Sr2AuBi [Fm-3m] by DFT (PBEsol) (remark: without LO-TO splitting) → maximum zone-center phonon frequency (no LO-TO splitting) 118 cm-1
alpha′-Ag₃In, -1% strain applied along the [111] axis by DFT (PBEsol) (remark: doubtful: the k-mesh, or the interpolation on it, may be too coarse) → strain-induced change in total energy 0.036 meV/atom, uniaxial stress σ (positive in tension) -0.497 GPa
Pb₂VO₄ [I4/mmm, no. 139], at the lattice parameters of Ba₂VO₄ by r2SCAN+rVV10 → computed band gap E_g 0.31 eV
Sr₃PbTe₄ [Pmmm, no. 47] by r2SCAN meta-GGA (remark: without LO-TO splitting) → maximum zone-center phonon frequency (no LO-TO splitting) 134 cm-1